Computed values

formula	case	method	remark	harmonic wavenumber [cm-1]	harmonic wavenumber with D in place of H [cm-1]
amorphous SiO2 surface model (OH coverage = 4.1 nm⁻²)	band of the Hf-O stretch of OH bonded to Hf (one mode per cell) at the reacting site after the step (O)2HfCl2* + H2O → (O)2HfCl(OH)* + HCl (earlier: HfCl4 binds at O-H and loses Cl as HCl, then the grafted group loses Cl as HCl to another O-H), computational cell 1.5 nm² in area	r2SCAN+rVV10	such values missed their lab check in r2SCAN+rVV10; one small patch, and a learned potential made the glass; the product may have lower forms; less sure, as it couples to atoms that were held	724	701